First-principles data

Compound	Space group	Functional	Enthalpy of formation [eV/atom]
Sc₅Al₂N₇	C2/m, No. 12	MACE-MPA-0 (machine-learned potential)	-1.7